r2SCAN+U gives LiMn2O4 (lithium manganese oxide) [Imma] a Li-induced volumetric strain with respect to the empty framework of 7.3 %, a V_avg for 100% Li extraction of 3.89 V, an avg. E_bind per Li atom of 3.89 eV and an energy above the convex hull of competing phases for the host emptied of all lithium of 67 meV/atom.
r2SCAN+U predicts that Li2Co(PO4)F [Pnma] has a Li-induced volumetric strain with respect to the empty framework of 0.4 %, a V_avg for 100% Li extraction of 5.20 V, an avg. E_bind per Li atom of 5.20 eV, an energy above the convex hull of competing phases for the host emptied of all lithium of 233 meV/atom and a gravimetric energy density as a cathode for Li-ion batteries of 1491 Wh/kg.